Computed values

When Ba1 Co1 La1 O6 Ru1 in I-4 is calculated with DFT-r2SCAN, the volume per atom is 12.5 Å³/atom.